Calculated properties

When CaY3Pt4Zn2 (C2, no. 5) is calculated with DFT-PBEsol, the θ_D from the mean sound velocity is 244.3 K.

When Pb2GaNbO6 (I4/m, no. 87) is calculated with DFT-PBEsol, the lowest q = 0 optical phonon frequency ν_opt (minus sign if imaginary) is -50.96 cm-1, the mean electronic dielectric constant ε_∞ is 6.962, the n_avg (long-wavelength limit, mean over directions) is 2.639 and the double refraction (n_e − n_o) is 0.008.

We ran DFT-HSE06 on La4O4TeS (Cmmm, no. 65) (remark: doubtful: it includes the strain energy of another functional's geometry) and found that its mixing energy relative to La2O2Te and La2O2S in the I4/mmm structure is 19.20 meV/atom.

We ran PET-OMat-S (machine-learned potential) on ScTa2Zn6 (P6/mmm, no. 191) and found that its bulk modulus K is 118 GPa.